When atomic F adsorbed on Ru/Si-terminated CsCl-type RuSi(110) precovered with 14.4 Ru per nm² (simulation cell of 0.97 nm² in the surface plane) is calculated with rev-vdW-DF2 (remark: the surface itself rearranges; the program warned about an electronic state), the d(F_ads–Ru_surf), shortest is 2.08 Å.